[rVV10] C₁₀H₈Br₂Cl₂N₂Pd (P-1), P = 1 GPa: calculated electronic band gap = 2.20 eV
[PBEsol] AgPdSn (P4mm), P = 4 GPa: DOS within ~0.2 eV of EF = 0.288 states/eV per atom
[MACE-MPA-0 (machine-learned potential)] Pt₂S₃Se₃Ti (R3) (remark: doubtful: it includes the strain energy of another functional's geometry): formation energy from the elements = -0.56 eV per atom
[PBEsol] BaSrMnSbO6 (F-43m): DOS within ~0.2 eV of EF = 0.147 states/eV per atom, DOS spin polarization near EF = 98.83 %, maximum atom-resolved spin moment = 3.149 μB